Calculated properties

At the HSE06-D3(BJ)//r2SCAN+rVV10 level, the reaction Ru(Et-chd)* + H2 → Ru(H2)* + Et-chd (with the co-reactant's H-H bond parted) on amorphous Ta2O5 with 4.7 OH per nm², carrying the product of Ru(PhEt)(Et-chd) → RuC8H12* + C8H10* (and then C8H10 leaves to the gas) (cell footprint 1.27 nm²) (remark: not checked against measurements; one patch of a glass that a learned potential made; the precursor's own reaction is doubtful; the slab has a lower form) shows an overall reaction energy, separated reactants to separated products of 0.98 eV.